Computed values

crystal; space group; case; method; remark; result
orthorhombic WMoTe4; Pmn21; ultrathin sheet, 2L; LDA; -; workfunction 4.7 eV
triclinic YTaBr5Cl3; P1; -; PBE+D3(BJ); doubtful; harmonic average of the effective mass of holes over crystal directions 1.732 m_0